Calculated properties

a free-standing Hf0.5Zr0.5O2 slab (parent phase: non-polar orthorhombic Pbcn, orientation: (100), cation layers: 6) (Miller indices referred to a 4.9 × 5.7 × 5.2 Å cell, alternating Hf and Zr planes, 1 O each replaced by 2 F per surface per 30 Å² cell) was studied in r²SCAN+rVV10 (remark: not checked against measurements; the bare film is only metastable), where its reaction energy relative to the bare film per O replaced by 2 F, consuming HF and releasing H2O (negative if favorable) equals -3.041 eV and its IP − IP_bare (each from the bulk valence band edge and averaged over both faces) equals 0.76 eV.
a c-ZrO2 (100) slab in vacuum (Fm-3m, 6 cation layers) (H2O coverage of 1 per 26 Å² on each side) was studied in PBEsol on r²SCAN+rVV10 geometries (remark: the same calculation in r2SCAN+rVV10 missed its lab check; the film left that phase as it relaxed, and what it became depends on the search; the bare film was held to its symmetry), where its binding energy per adsorbed H2O relative to the pristine film (negative for favorable binding) equals -3.541 eV.
Within LDA on r²SCAN+rVV10 geometries, a free-standing (010) slab of polar orthorhombic (Pca21) HfO2 with 2 cation layers (c-axis polarization, substitution of 2 F for one O on both sides of the slab (2 per side, cell area 26 Å²)) (remark: not checked against measurements; the bare film is only metastable; it may have no barrier to the lower form; only metastable) is found to have a reaction energy relative to the bare film per O replaced by 2 F, consuming HF and releasing H2O (negative if favorable) of -2.409 eV.
Within r²SCAN on r²SCAN+rVV10 geometries, a free-standing (0001) film of 6 cation layers cut from wurtzite (P63mc) AlN (2×2 cell, with 2 × (Cl⁻ added on the positive face and H⁺ added on the negative face) per 33 Å² cell) (remark: not checked against measurements; includes the effect of the field from its faces' net charge; the bare film is only metastable) is found to have an energy of reaction of the pristine film with HCl, per charge pair formed on its faces (negative if exothermic) of -6.052 eV.